Computed values

Calculations on ferrous chloride in #12 with rev-vdW-DF2 (remark: not the ground state) yield an average nearest-neighbor distance at the 6-coordinate Fe site of 2.454 Å.

With PBEsol, we obtain for AuFeO2 in #12 an average nearest-neighbor distance at the 6-coordinate Fe site of 2.001 Å.

With PBE, we obtain for LiAgFe2O4 in #10 an average nearest-neighbor distance at the 6-coordinate Fe site of 2.061 Å.

Calculations on FeReS4 in #10 with PBEsol yield an average nearest-neighbor distance at the 6-coordinate Fe site of 2.224 Å.

Calculations on iron phosphorus trisulfide in #12 with rVV10 yield an average nearest-neighbor distance at the 6-coordinate Fe site of 2.535 Å.